DFT results

With PBEsol, we obtain for a NiSeO3(100) slab [Pnma] (8.8 Å thick film) (remark: not the ground state) an electron affinity of 6.12 eV.
Calculations on the neutral point defect V_Au in Au2Sn3 [P6_3/mmc] (Sn-rich case, periodic cell with 40 atoms) with WC (remark: doubtful: it includes the strain energy of another functional's geometry) yield a defect formation energy of 0.37 eV.
Calculations on the point defect Cl_S (6-fold site) in Ta3S4 [P6_3/m] (1 of 16 replaced) with PBEsol yield a substitution energy of 1.67 eV.
Calculations on a (010) thin film of NiCu2Al2 (approximately 7 Å in thickness, {001}-oriented with respect to the parent tetragonal axes) with PBEsol (remark: doubtful) yield a density of states within about 0.2 eV of the Fermi level of 0.352 states/eV per atom.
With HSE06, we obtain for NiCuAl3 [P3m1] a density of states within about 0.4 eV of the Fermi level of 0.156 states/eV per atom.
With PET-OMat-S (machine-learned potential), we obtain for the point defect Mg_Ag in Ca2Ag [I4/mmm] (1 of 9 replaced) a substitution energy of 0.65 eV.
Calculations on an YNi2CuGa4(10-10) slab [R-3m] (5.8 Å thick film) with HSE06 yield a calculated band gap of 0.00 eV.
With LDA, we obtain for the point defect Hg_Al (4-fold site) in RuPtAl4 [R-3m] (1 of 16 replaced) a density of states within about 0.4 eV of the Fermi level of 0.419 states/eV per atom.
Calculations on the neutral point defect C_i in ordered Hf0.75Ti0.25Ir3 [P4/mmm] (supercell size: 32 atoms, reference: pure elements) with r²SCAN (remark: doubtful) yield a defect formation energy of 0.11 eV.
With BEEF-vdW, we obtain for BaRh2Zn2 [I4/mmm] a density of states within about 0.4 eV of the Fermi level of 0.510 states/eV per atom.
With SOGGA11, we obtain for Ge substituting for C (next to 6 V) in NbVC [P3m1] (1 in 12) (remark: doubtful: it includes the strain energy of another functional's geometry) a substitution energy of 3.78 eV.
Calculations on NbW4Mo [Amm2] with r²SCAN yield a density of states within about 0.2 eV of the Fermi level of 0.399 states/eV per atom.
With PBEsol, we obtain for a (0001) thin film of Ti3W4 (approx. thickness: 13 Å, orientation: {111} (parent cubic basis)) a work function of 4.62 eV.
Calculations on the neutral point defect V_Mg (site 2 of 2) in Mg4Ta3MnN8 [R-3m] (simulation box of 32 atoms) with r2SCAN+rVV10 yield a density of states within about 0.4 eV of the Fermi level of 0.179 states/eV per atom, a spin polarisation near the Fermi level of 39.69 %, a net spin moment of the cell of 9.099 μB and a largest spin moment on one atom of 3.940 μB.
With r²SCAN, we obtain for the point defect Sn_Al (8-fold site) in CoAgAl3 [P3m1] (1 of 18 replaced) a lattice constant a of 4.163 Å, a lattice constant c of 5.143 Å, a mean distance from the doped site to its 8 nearest neighbours of 2.764 Å and a change in volume per atom of 1.502 %.
With HSE06, we obtain for an orthorhombic perovskite YScO3(001) slab (5.4 Å thick film) a surface energy of 1.45 J/m2.